Calculated properties

* Ba2Sc2O5 (Ima2), compare: mixture: PBEsol band gap in PBEsol 2.85 eV